ordered Sc<sub>0.5</sub>In<sub>0.5</sub>N (space group #8); PET-MAD-S 1.6+D3(BJ) (machine-learned potential); heat of formation: -1.15 eV/atom
NaLiH4N2 (space group Fdd2); DFT (PBEsol); heat of formation: -0.46 eV/atom